Calculated properties

Compound  Space group  Method  Remark  Energy of mixing from ZnInGaSe3Te and ZnInGaS3Te in the P1 structure [meV/atom]
ZnInGaSe2STe  P1  SOGGA  doubtful: it includes the strain energy of another functional's geometry  1.686